DFT results

A surface O atom (bonded to H and 2 Hf, and to Zr of the adsorbate; level with the adsorbate-free surface's top heavy atom) beside the adsorbed product of the step O-H* + ZrCp(NMe2)3 → O-Zr(C5H5)(NMe2)2* + HNMe2 on hydroxylated monoclinic HfO2(001), with 7.6 bridging OH per nm² (coverage 0.95 per nm²) was studied in r2SCAN on r2SCAN+rVV10 geometries (remark: the product may have lower forms), where its initial-state Bader charge of O (no core hole) equals -1.33 e and its final-state partial charge on O from Bader analysis, including the charge of the core hole equals -0.86 e.